With hybrid DFT (HSE06), we obtain for monoclinic (P21/c) ZrO2 with Ga on 12.5% of the cation sites and Nb on 12.5% of the cation sites (stress-free, one quasi-random Zr24Ga4Nb4O64 cell) a one third of the trace of the static dielectric tensor at fixed strain of 21.1, a lowest eigenvalue of the clamped static dielectric tensor of 17.5, an intermediate principal static dielectric constant (strain-clamped) of 21.7 and a highest principal static k value at fixed strain of 24.0.

Calculations on HfO2:Ti (6.25 cat%) in the monoclinic P21/c phase (epitaxially strained to the (111) plane of the polar phase at 0% biaxial strain, in its own lowest-energy orientation, single Hf30Ti2O64 SQS) with DFT (PBEsol) (remark: not checked against measurements) yield a one third of the trace of the static dielectric tensor at fixed strain of 26.0, an out-of-plane static dielectric constant at constant strain, long axis about 55° and twofold axis about 55° off the film normal, the normal lying in its acute angle of 21.8, an average high-frequency dielectric constant ε∞ of 5.05, a lowest eigenvalue of the clamped static dielectric tensor of 16.8, an intermediate principal static dielectric constant (strain-clamped) of 24.5 and a highest principal static k value at fixed strain of 36.6.

Calculations on ZrO2:Sn (12.5 cat%) in the monoclinic P21/c phase (σ = 0, single SQS configuration, Zr28Sn4O64) with r²SCAN+rVV10 yield a one third of the trace of the static dielectric tensor at fixed strain of 19.3, a lowest eigenvalue of the clamped static dielectric tensor of 15.8, an intermediate principal static dielectric constant (strain-clamped) of 20.1 and a highest principal static k value at fixed strain of 22.0.

With r²SCAN+rVV10, we obtain for monoclinic (P21/c) Hf0.5Zr0.5O2 with Ge on 6.25% of the cation sites (clamped to the polar phase's (001) plane at 0% biaxial strain, in its own lowest orientation, one quasi-random Hf15Zr15Ge2O64 cell) (remark: not checked against measurements) a one third of the trace of the static dielectric tensor at fixed strain of 19.1, an out-of-plane static permittivity at fixed strain, long axis along the film normal and twofold axis in plane of 16.0, an average high-frequency dielectric constant ε∞ of 4.75, a lowest eigenvalue of the clamped static dielectric tensor of 15.9, an intermediate principal static dielectric constant (strain-clamped) of 20.5 and a highest principal static k value at fixed strain of 20.9.